Computed values

r²SCAN+rVV10 gives the reaction Nb-O + H2 → Nb-H + H-O of one molecule with one Nb-O bond in Nb2O5 (amorphous) (pre-reaction complex at a representative 1.89 Å Nb–O bond, attacked Nb coordinated by 7 O, leaving O by 2 Nb at 139° to that bond) (remark: a learned potential made the glass) a distance from the attacked Nb to the leaving O of 1.90 Å, a distance from the attacked Nb to the molecule's attacking H of 4.06 Å, a distance from the molecule's attacking H to the transferred H of 0.75 Å and a distance from the leaving O to the transferred H of 2.99 Å.